First-principles data

We ran DFT-PBEsol on InAlP₂ (Cm) and found that its lattice parameter a is 14.85 Å, its lattice parameter b is 4.001 Å, its cell length c is 6.924 Å, its mass per unit volume is 3.716 g/cm3, its average nearest-neighbor distance is 2.411 Å and its β (conventional cell) is 117.7 degrees.

When HfTiTaNbN₄ (P2/m) is calculated with DFT-PBEsol, the lattice parameter a is 5.330 Å, the lattice parameter b is 3.086 Å, the cell length c is 5.384 Å, the mass per unit volume is 11.06 g/cm3, the average nearest-neighbor distance is 2.174 Å and the β (conventional cell) is 109.4 degrees.